Calculations on TiWIr6 (P-6m2) with PBEsol yield a DOS within ~0.2 eV of E_F of 0.390 states/eV per atom, a Voigt–Reuss–Hill shear modulus of 212.9 GPa, a Young's modulus E in the Hill approximation of 532.8 GPa, a single-crystal elastic constant C11 of 661.9 GPa, a single-crystal elastic constant C12 of 209.7 GPa and a single-crystal elastic constant C13 of 187.4 GPa.

With PBEsol, we obtain for Co2NiW (I-4m2) a DOS within ~0.2 eV of E_F of 1.122 states/eV per atom, a mean Fermi speed of 1.851 10⁵ m/s, an electron spin polarization in an energy window around E_F of -42.89 % and a maximum local spin moment of 0.554 μ_B.

Calculations on L12 TiPt3 (Pm-3m) (-3% uniaxial strain along [110]) with WC (remark: doubtful) yield a DOS within ~0.2 eV of E_F of 0.485 states/eV per atom.

With AM05, we obtain for Al6CuRu2 (C2/m) (+2.4% uniaxial strain along [100]) a DOS within ~0.2 eV of E_F of 0.218 states/eV per atom.

Calculations on an isolated sheet of MoTe2 with LDA yield a DOS within ~0.2 eV of E_F of 0.212 states/eV per atom.

Calculations on As3MnNi4Y2 (P-4m2) with PBEsol yield a DOS within ~0.2 eV of E_F of 0.632 states/eV per atom, an electron spin polarization in an energy window around E_F of 1.70 %, a Voigt–Reuss–Hill shear modulus of 56.62 GPa, a Young's modulus E in the Hill approximation of 149.4 GPa, a single-crystal elastic constant C11 of 215.1 GPa and a single-crystal elastic constant C12 of 85.13 GPa.

Calculations on AgAuPd8 (P2/m) with MGGAC yield a DOS within ~0.2 eV of E_F of 1.591 states/eV per atom.

With rMGGAC, we obtain for Fe2Ga (P-3m1) a DOS within ~0.2 eV of E_F of 0.295 states/eV per atom, a mean Fermi speed of 6.966 10⁵ m/s, an electron spin polarization in an energy window around E_F of 14.51 % and a maximum local spin moment of 2.674 μ_B.

Calculations on B4Mo3 (Immm) (on the lattice of Cr3B4) with LDA yield a DOS within ~0.2 eV of E_F of 0.338 states/eV per atom.

With r2SCAN, we obtain for La3Li2Sn2 (Immm) (+2.4% biaxial strain in the (001) plane) a DOS within ~0.2 eV of E_F of 0.870 states/eV per atom, an energy relative to the unstrained structure of 7.712 meV atom⁻¹ and a mean in-plane stress σ_∥ (positive = tensile) of 1.868 GPa.

Calculations on CNb2 (P-3m1) with LDA yield a DOS within ~0.2 eV of E_F of 0.490 states/eV per atom and a mean Fermi speed of 2.898 10⁵ m/s.

With r2SCAN, we obtain for GaPd5Zr (P4/mmm) (-2% uniaxial strain along [001]) a DOS within ~0.2 eV of E_F of 0.162 states/eV per atom and a longitudinal stress in uniaxial tension (+) or compression (−) of -2.631 GPa.

Calculations on A15 AuNb3 (+1.5% uniaxial strain along [001]) with rSCAN yield a DOS within ~0.2 eV of E_F of 1.436 states/eV per atom.

Calculations on CuTi2V3 (R-3m) with PBEsol yield a DOS within ~0.2 eV of E_F of 1.126 states/eV per atom, a Voigt–Reuss–Hill shear modulus of 74.33 GPa, a Young's modulus E in the Hill approximation of 193.9 GPa, a single-crystal elastic constant C11 of 251.9 GPa, a single-crystal elastic constant C12 of 127.5 GPa and a single-crystal elastic constant C13 of 104.4 GPa.

With LDA, we obtain for F5In2Pd (P4/mmm) (+2% biaxial strain in the (001) plane, other dimensions held) a DOS within ~0.2 eV of E_F of 0.067 states/eV per atom.

Calculations on Co4Ga2LaY2 (C2/m) (+2.25% uniaxial strain along [001], other dimensions held) with PBEsol yield a DOS within ~0.2 eV of E_F of 0.926 states/eV per atom, an electron spin polarization in an energy window around E_F of -9.47 %, a maximum local spin moment of 0.497 μ_B, an energy relative to the unstrained structure of 3.738 meV atom⁻¹ and a longitudinal stress in uniaxial tension (+) or compression (−) of 3.173 GPa.

Calculations on AgIn3 (Pmmn) with PBEsol yield a DOS within ~0.2 eV of E_F of 0.386 states/eV per atom.

With HSEsol, we obtain for Al2Au3PdZr2 (P3m1) a DOS within ~0.2 eV of E_F of 0.340 states/eV per atom.

Calculations on CFeGaZr2 (P4/mmm) with optB86b-vdW (remark: not the ground state) yield a DOS within ~0.2 eV of E_F of 0.627 states/eV per atom, an electron spin polarization in an energy window around E_F of 5.91 % and a maximum local spin moment of 1.797 μ_B.

Calculations on HfAuB4 (P6/mmm) with MS2 yield a DOS within ~0.2 eV of E_F of 0.322 states/eV per atom.

With v2-sregTM, we obtain for Y3CoO (P4/mbm) a DOS within ~0.2 eV of E_F of 0.781 states/eV per atom.

Calculations on Sc4SiTe3 (Pm-3m) with HSE06 yield a DOS within ~0.2 eV of E_F of 0.294 states/eV per atom.

With PBEsol, we obtain for Co3IrMoNi3 (P-4m2) a DOS within ~0.2 eV of E_F of 1.257 states/eV per atom and an electron spin polarization in an energy window around E_F of -18.73 %.

Calculations on AuTiTl2 (P4/mmm) with LDA yield a DOS within ~0.2 eV of E_F of 0.543 states/eV per atom and a mean Fermi speed of 4.264 10⁵ m/s.